Computed values

| crystal | space group | case | functional | remark | result |
|---|---|---|---|---|---|
| am-SiO2 with a surface OH concentration of 4.1 per nm² | - | C atom (in a molecule with no bond to the surface; bonded to 3 H and S) of intact adsorbed MeSO3H, coverage = 0.69/nm2 | r2SCAN ΔSCF on r2SCAN+rVV10 geometries | not checked against measurements; one small patch, and a learned potential made the glass; the surface is metastable, as it has a lower form | EB(C 1s) − EB(C 1s, C bonded to 3 H and S in gas-phase MeSO3H) -1.22 eV; initial-state part of the C 1s shift (relative to C bonded to 3 H and S in gaseous MeSO3H) -0.16 eV; final-state (screening) part of the C 1s shift (relative to C bonded to 3 H and S in gaseous MeSO3H) -1.06 eV |
| Mo(110) surface with a 1/2 ML (2×1) oxygen overlayer in threefold sites | - | Cl atom (bonded to 3 Mo of the surface; one of 2 alike) of reacted TiCl4 (split into Cl2Ti (on Mo and O) and 2 × Cl (on Mo)), coverage = 0.89/nm2 | RPBE ΔSCF on r2SCAN+rVV10 geometries | not checked against measurements; other products may be lower | ΔEB(Cl 2p3/2) relative to Ti-bonded Cl in TiCl4 gas with the surface's pre-adsorption work function added -2.07 eV |
| bond scission of adsorbed CH3CH2OH that gives CH2CH2OH* and H* on ruthenium (0001) | - | - | harmonic transition-state theory on rev-vdW-DF2 | this method missed its lab check on barriers | base-10 logarithm of the forward reaction rate constant in s⁻¹ at 200 °C 7.1; base-10 logarithm of the forward reaction rate constant in s⁻¹ at 300 °C 7.9; base-10 logarithm of the forward reaction rate constant in s⁻¹ at 400 °C 8.5; log10 of the reverse rate coefficient in s⁻¹ per surface site at 300 °C, for unit coverages of the reacting species 5.8; log₁₀ of the surface reaction probability per collision from the gas phase at 300 °C -1.5 |
| InGaZnO4 | P2/m | Hf on In's site next to interstitial F, Ga and Zn ordered in rows, charge 0, on the In site with 6 O at 2.17 to 2.23 Å, atom: O with 1 Zn at 2.03 Å, 2 In at 2.05 to 2.21 Å, 1 Hf at 2.12 Å and 1 F at 2.27 Å, 2.1 Å from the defect | r²SCAN | - | ground-state partial charge on oxygen from Bader analysis -1.28 e; change in O Bader charge relative to the perfect crystal 0.00 e |
| H–Si(100)(2×1) with one Si–H bond per dimer atom | - | Hf atom (in C9H17HfN2; bonded to 2 N and 5 C, and to Si of the surface) of the adsorbed product of the step Si-H* + HfCp(NMe2)3 → Si-Hf(C5H5)(NMe2)2* + HNMe2, coverage = 0.85/nm2 | PBEsol ΔSCF on r2SCAN+rVV10 geometries | not checked against measurements; the product may have lower forms; less sure for a transition metal in a compound | Hf 4f7/2 binding energy shift with respect to Hf coordinated by 3 N and 5 C in gas-phase CpHf(NMe2)3 -0.07 eV |
| polar orthorhombic hafnium oxide | Pca2_1 | Vac_O–Vac_O, charge-state-specific ground-state geometry | r²SCAN | the pair may not be bound; a doubtful electronic state; not checked against measurements | minimum principal component of the elastic dipole tensor, charge state +2, Fermi level at the valence band maximum (positive for expansion) -3.0 eV; intermediate principal double-force moment of the defect (elastic dipole, positive = expansive), charge +2, Fermi level at the top of the valence band -1.2 eV; most positive principal value of the elastic dipole tensor for charge state +2, Fermi level pinned at the VBM (positive for an expansive defect) 1.0 eV |
| LiF(100) | - | reaction LiCl* → Li vacancy + LiCl(g) at a top Li atom (originally bonded to 5 F), 1.18 nm² slab cell | HSE06-D3(BJ)//r2SCAN+rVV10 | not checked against measurements | energy change on desorption of the etch product 3.71 eV |
| inward H diffusion at Cu(111) | - | the most weakly bound atom of an adsorbed layer of 9.9 H atoms/nm² (5 per cell), with the others left on the surface, from its most stable site up to 2.15 Å deep to that 2.15 to 4.3 Å deep, no tunneling | BEEF-vdW + harmonic transition-state theory on rescaled rev-vdW-DF2 geometries and vibrations | not checked against measurements | base-10 logarithm of the rate constant in s⁻¹ at 200 °C 9.1; base-10 logarithm of the rate constant in s⁻¹ at 300 °C 9.8; base-10 logarithm of the rate constant in s⁻¹ at 400 °C 10.2 |
| Cu native-oxide surrogate, Cu2O(100) with 5.6 bridging OH per square nanometer | - | reaction O-H* + Hf(OiPr)4 → O-Hf(OiPr)3* + iPrOH (Hf(OiPr)4 = tetraisopropoxohafnium), in-plane cell area 1.43 nm² | rev-vdW-DF2//r2SCAN+rVV10 | r2SCAN+rVV10 missed its lab check on barriers; crowded by its periodic images | ETS relative to the separated reactants -1.25 eV |